Calculated properties

Cu2SiSe3 in Cmc2_1, #36 / r²SCAN / magnetization M 0.00 μ_B/atom
PdSe in P42/mbc, neutral Se vacancy / r²SCAN / change in net magnetic moment per vacancy 0.00 Bohr magnetons